First-principles data

| crystal | symmetry | system | functional | remark | result |
|---|---|---|---|---|---|
| half-Heusler MgNiSb | - | r2SCAN-optimized geometry | LAK + Boltzmann transport with a constant mean free path | the same calculation in r2SCAN missed its lab check | ordinary weak-field Hall coefficient at 295 K (negative if electron-like) 2.24 ×10⁻¹⁰ m³/C |
| BaNi$_2$Ge$_2$ | I4/mmm | r2SCAN-optimized geometry | r2SCAN+SOC + Boltzmann transport with a constant relaxation time | the same calculation in r2SCAN missed its lab check on Hall coefficients for a constant mean free path; so anisotropic that a polycrystal's value can lie far from the mean | ordinary weak-field Hall coefficient at 295 K (negative if electron-like) (field along a) 1.76 ×10⁻¹⁰ m³/C; ordinary weak-field Hall coefficient at 295 K (negative if electron-like) (field along c) 0.819 ×10⁻¹⁰ m³/C; ordinary weak-field Hall coefficient at 295 K (negative if electron-like) (averaged over directions) 1.45 ×10⁻¹⁰ m³/C |
| B2 ScAl | Pm$\bar{3}$m | r2SCAN-optimized geometry | LAK + Boltzmann transport with a constant relaxation time | the same calculation in r2SCAN missed its lab check on Hall coefficients for a constant mean free path | ordinary weak-field Hall coefficient at 295 K (negative if electron-like) -0.927 ×10⁻¹⁰ m³/C |
| Nb$_2$CP MAX phase | - | r2SCAN-optimized geometry | LAK + Boltzmann transport with a constant mean free path | the same calculation in r2SCAN missed its lab check | ordinary weak-field Hall coefficient at 295 K (negative if electron-like) (field along a) -1.23 ×10⁻¹⁰ m³/C; ordinary weak-field Hall coefficient at 295 K (negative if electron-like) (field along c) -1.28 ×10⁻¹⁰ m³/C; ordinary weak-field Hall coefficient at 295 K (negative if electron-like) (averaged over directions) -1.25 ×10⁻¹⁰ m³/C |
| LiRuSn$_4$ | I4/mcm | r2SCAN-optimized geometry | LAK + Boltzmann transport with a constant mean free path | the same calculation in r2SCAN missed its lab check; so anisotropic that a polycrystal's value can lie far from the mean | ordinary weak-field Hall coefficient at 295 K (negative if electron-like) (field along a) 6.85 ×10⁻¹⁰ m³/C; ordinary weak-field Hall coefficient at 295 K (negative if electron-like) (field along c) 16.7 ×10⁻¹⁰ m³/C; ordinary weak-field Hall coefficient at 295 K (negative if electron-like) (averaged over directions) 10.1 ×10⁻¹⁰ m³/C |
| LuNiGa4 | Cmcm | r2SCAN structure, axes a < c < b | r2SCAN+SOC + Boltzmann transport with a constant mean free path | the same calculation in r2SCAN missed its lab check; so anisotropic that a polycrystal's value can lie far from the mean | ordinary weak-field Hall coefficient at 295 K (negative if electron-like) (field along a) 1.12 ×10⁻¹⁰ m³/C; ordinary weak-field Hall coefficient at 295 K (negative if electron-like) (field along b) 3.23 ×10⁻¹⁰ m³/C; ordinary weak-field Hall coefficient at 295 K (negative if electron-like) (field along c) 2.55 ×10⁻¹⁰ m³/C; ordinary weak-field Hall coefficient at 295 K (negative if electron-like) (averaged over directions) 2.30 ×10⁻¹⁰ m³/C |
| B1 YBi | - | r2SCAN-optimized geometry | HSE06 + Boltzmann transport with a constant mean free path | the same calculation in r2SCAN missed its lab check; without dispersion, so weakly bound layers or chains may lie too far apart; the mean Hall coefficient's sign depends on the scattering that is assumed | ordinary weak-field Hall coefficient at 295 K (negative if electron-like) -13.6 ×10⁻¹⁰ m³/C |
| Ba7Al13 | P-3m1 | r2SCAN structure | r2SCAN+SOC + Boltzmann transport with a constant mean free path | the same calculation in r2SCAN missed its lab check; a component's sign depends on the scattering that is assumed; so anisotropic that a polycrystal's value can lie far from the mean | ordinary weak-field Hall coefficient at 295 K (negative if electron-like) (field along a) 8.10 ×10⁻¹⁰ m³/C; ordinary weak-field Hall coefficient at 295 K (negative if electron-like) (field along c) 1.55 ×10⁻¹⁰ m³/C; ordinary weak-field Hall coefficient at 295 K (negative if electron-like) (averaged over directions) 5.92 ×10⁻¹⁰ m³/C |
| TaRhP | Pnma | r2SCAN structure, axes b < a < c | HSE06 + Boltzmann transport with a constant mean free path | the same calculation in r2SCAN missed its lab check | ordinary weak-field Hall coefficient at 295 K (negative if electron-like) (field along a) -0.436 ×10⁻¹⁰ m³/C; ordinary weak-field Hall coefficient at 295 K (negative if electron-like) (field along b) -6.04 ×10⁻¹⁰ m³/C; ordinary weak-field Hall coefficient at 295 K (negative if electron-like) (field along c) -4.14 ×10⁻¹⁰ m³/C; ordinary weak-field Hall coefficient at 295 K (negative if electron-like) (averaged over directions) -3.54 ×10⁻¹⁰ m³/C |
| NaIrO$_3$ | Cmcm | geometry optimized at the r²SCAN level, axis convention a < c < b | r2SCAN + Boltzmann transport with a constant relaxation time | this method missed its lab check on Hall coefficients for a constant mean free path; so anisotropic that a polycrystal's value can lie far from the mean; numerically unsure, as it hardly conducts in one direction | ordinary weak-field Hall coefficient at 295 K (negative if electron-like) (field along a) -4.23 ×10⁻¹⁰ m³/C; ordinary weak-field Hall coefficient at 295 K (negative if electron-like) (field along b) -1.54 ×10⁻¹⁰ m³/C; ordinary weak-field Hall coefficient at 295 K (negative if electron-like) (field along c) 0.591 ×10⁻¹⁰ m³/C; ordinary weak-field Hall coefficient at 295 K (negative if electron-like) (averaged over directions) -1.72 ×10⁻¹⁰ m³/C |
| TaPt$_3$ | Pmmn | geometry optimized at the r²SCAN level, axis convention a < c < b | PBEsol + Boltzmann transport with a constant mean free path | the same calculation in r2SCAN missed its lab check; so anisotropic that a polycrystal's value can lie far from the mean | ordinary weak-field Hall coefficient at 295 K (negative if electron-like) (field along a) 3.10 ×10⁻¹⁰ m³/C; ordinary weak-field Hall coefficient at 295 K (negative if electron-like) (field along b) 2.77 ×10⁻¹⁰ m³/C; ordinary weak-field Hall coefficient at 295 K (negative if electron-like) (field along c) 1.49 ×10⁻¹⁰ m³/C; ordinary weak-field Hall coefficient at 295 K (negative if electron-like) (averaged over directions) 2.45 ×10⁻¹⁰ m³/C |
| cubic Laves phase HfW$_2$ | - | r2SCAN-optimized geometry | LAK + Boltzmann transport with a constant mean free path | the same calculation in r2SCAN missed its lab check; the mean Hall coefficient's sign depends on the scattering that is assumed | ordinary weak-field Hall coefficient at 295 K (negative if electron-like) -3.46 ×10⁻¹⁰ m³/C |
| Ta$_2$Se$_8$I | I422 | r2SCAN-optimized geometry | r2SCAN + Boltzmann transport with a constant mean free path | this method missed its lab check; without dispersion, so weakly bound layers or chains may lie too far apart; the mean Hall coefficient's sign depends on the scattering that is assumed; may not be converged; the bands' parts of the mean Hall coefficient nearly cancel, so unequal scattering could change even its sign; so anisotropic that a polycrystal's value can lie far from the mean; numerically unsure, as it hardly conducts in one direction | ordinary weak-field Hall coefficient at 295 K (negative if electron-like) (field along a) 99.5 ×10⁻¹⁰ m³/C; ordinary weak-field Hall coefficient at 295 K (negative if electron-like) (field along c) 306 ×10⁻¹⁰ m³/C; ordinary weak-field Hall coefficient at 295 K (negative if electron-like) (averaged over directions) 168 ×10⁻¹⁰ m³/C |
| BaAu2 | P6/mmm | - | PBEsol + Boltzmann transport with electron-phonon scattering | the same calculation in r2SCAN missed its lab check on Hall coefficients for a constant mean free path | ordinary weak-field Hall coefficient at 295 K (negative if electron-like) (field along a) -7.08 ×10⁻¹⁰ m³/C; ordinary weak-field Hall coefficient at 295 K (negative if electron-like) (field along c) -6.71 ×10⁻¹⁰ m³/C; ordinary weak-field Hall coefficient at 295 K (negative if electron-like) (averaged over directions) -6.96 ×10⁻¹⁰ m³/C; phonon-limited Hall mobility at 295 K (from the means over directions) 38 cm²/(V s) |
| CoPtO2 | R-3m | r2SCAN structure | LAK + Boltzmann transport with a constant mean free path | the same calculation in r2SCAN missed its lab check; the mean Hall coefficient's sign depends on the scattering that is assumed; may not be converged; so anisotropic that a polycrystal's value can lie far from the mean; numerically unsure, as it hardly conducts in one direction | ordinary weak-field Hall coefficient at 295 K (negative if electron-like) (field along a) -1.83 ×10⁻¹⁰ m³/C; ordinary weak-field Hall coefficient at 295 K (negative if electron-like) (field along c) -2.13 ×10⁻¹⁰ m³/C; ordinary weak-field Hall coefficient at 295 K (negative if electron-like) (averaged over directions) -1.93 ×10⁻¹⁰ m³/C |
| L10 PdZn | P4/mmm | r2SCAN structure | PBEsol + Boltzmann transport with a constant relaxation time | the same calculation in r2SCAN missed its lab check on Hall coefficients for a constant mean free path; the mean Hall coefficient's sign depends on the scattering that is assumed; so anisotropic that a polycrystal's value can lie far from the mean | ordinary weak-field Hall coefficient at 295 K (negative if electron-like) (field along a) -0.166 ×10⁻¹⁰ m³/C; ordinary weak-field Hall coefficient at 295 K (negative if electron-like) (field along c) 1.24 ×10⁻¹⁰ m³/C; ordinary weak-field Hall coefficient at 295 K (negative if electron-like) (averaged over directions) 0.303 ×10⁻¹⁰ m³/C |
| Ti$_6$Ge$_5$ | Ibam | crystal structure from r2SCAN, cell edges c, a, b in order of increasing length | r2SCAN+SOC + Boltzmann transport with a constant mean free path | the same calculation in r2SCAN missed its lab check; the mean Hall coefficient's sign depends on the scattering that is assumed; so anisotropic that a polycrystal's value can lie far from the mean | ordinary weak-field Hall coefficient at 295 K (negative if electron-like) (field along a) 1.67 ×10⁻¹⁰ m³/C; ordinary weak-field Hall coefficient at 295 K (negative if electron-like) (field along b) 0.133 ×10⁻¹⁰ m³/C; ordinary weak-field Hall coefficient at 295 K (negative if electron-like) (field along c) -3.34 ×10⁻¹⁰ m³/C; ordinary weak-field Hall coefficient at 295 K (negative if electron-like) (averaged over directions) -0.512 ×10⁻¹⁰ m³/C |
| Ca$_2$Pd$_3$Ge | R$\bar{3}$m | r2SCAN-optimized geometry | PBEsol + Boltzmann transport with a constant relaxation time | the same calculation in r2SCAN missed its lab check on Hall coefficients for a constant mean free path; a component's sign depends on the scattering that is assumed | ordinary weak-field Hall coefficient at 295 K (negative if electron-like) (field along a) -2.84 ×10⁻¹⁰ m³/C; ordinary weak-field Hall coefficient at 295 K (negative if electron-like) (field along c) -1.29 ×10⁻¹⁰ m³/C; ordinary weak-field Hall coefficient at 295 K (negative if electron-like) (averaged over directions) -2.32 ×10⁻¹⁰ m³/C |
| tetragonal PdO | - | - | r2SCAN + Boltzmann transport with electron-phonon scattering | this method missed its lab check on Hall coefficients for a constant mean free path; it has a gap, or nearly one, in some functional, so may be no metal | ordinary weak-field Hall coefficient at 295 K (negative if electron-like) (field along a) -2.81 ×10⁻¹⁰ m³/C; ordinary weak-field Hall coefficient at 295 K (negative if electron-like) (field along c) 60.6 ×10⁻¹⁰ m³/C; ordinary weak-field Hall coefficient at 295 K (negative if electron-like) (averaged over directions) 18.3 ×10⁻¹⁰ m³/C; phonon-limited Hall mobility at 295 K (from the means over directions) 60 cm²/(V s) |
| YNiSn | Pnma | geometry optimized at the r²SCAN level, axis convention b < a < c | r2SCAN + Boltzmann transport with a constant mean free path | this method missed its lab check; so anisotropic that a polycrystal's value can lie far from the mean | ordinary weak-field Hall coefficient at 295 K (negative if electron-like) (field along a) 5.29 ×10⁻¹⁰ m³/C; ordinary weak-field Hall coefficient at 295 K (negative if electron-like) (field along b) -0.620 ×10⁻¹⁰ m³/C; ordinary weak-field Hall coefficient at 295 K (negative if electron-like) (field along c) 3.05 ×10⁻¹⁰ m³/C; ordinary weak-field Hall coefficient at 295 K (negative if electron-like) (averaged over directions) 2.57 ×10⁻¹⁰ m³/C |
| HfPtSi | Pnma | geometry optimized at the r²SCAN level, axis convention b < a < c | r2SCAN + Boltzmann transport with a constant mean free path | this method missed its lab check; its Fermi surface is small, so slight doping could change this greatly; the mean Hall coefficient's sign depends on the scattering that is assumed; the bands' parts of the mean Hall coefficient nearly cancel, so unequal scattering could change even its sign | ordinary weak-field Hall coefficient at 295 K (negative if electron-like) (field along a) -91.5 ×10⁻¹⁰ m³/C; ordinary weak-field Hall coefficient at 295 K (negative if electron-like) (field along b) 91.8 ×10⁻¹⁰ m³/C; ordinary weak-field Hall coefficient at 295 K (negative if electron-like) (field along c) 90.7 ×10⁻¹⁰ m³/C; ordinary weak-field Hall coefficient at 295 K (negative if electron-like) (averaged over directions) 30.3 ×10⁻¹⁰ m³/C |
| CaCu2Sn2 | C2/m | r2SCAN structure, axes b < c < a | r2SCAN + Boltzmann transport with a constant relaxation time | this method missed its lab check on Hall coefficients for a constant mean free path | ordinary weak-field Hall coefficient at 295 K (negative if electron-like) (averaged over directions) 1.60 ×10⁻¹⁰ m³/C |
| SrBi$_3$ | Pm$\bar{3}$m | - | r2SCAN + Boltzmann transport with electron-phonon scattering | this method missed its lab check on Hall coefficients for a constant mean free path; without dispersion, so weakly bound layers or chains may lie too far apart | ordinary weak-field Hall coefficient at 295 K (negative if electron-like) 2.24 ×10⁻¹⁰ m³/C; phonon-limited Hall mobility at 295 K 5.6 cm²/(V s) |
| stage-1 RbC$_8$ | - | structure optimized with r2SCAN, axes chosen so that c > b > a | r2SCAN+SOC + Boltzmann transport with a constant mean free path | the same calculation in r2SCAN missed its lab check; so anisotropic that a polycrystal's value can lie far from the mean | ordinary weak-field Hall coefficient at 295 K (negative if electron-like) (field along a) -13.1 ×10⁻¹⁰ m³/C; ordinary weak-field Hall coefficient at 295 K (negative if electron-like) (field along b) 0.195 ×10⁻¹⁰ m³/C; ordinary weak-field Hall coefficient at 295 K (negative if electron-like) (field along c) 0.947 ×10⁻¹⁰ m³/C; ordinary weak-field Hall coefficient at 295 K (negative if electron-like) (averaged over directions) -3.99 ×10⁻¹⁰ m³/C |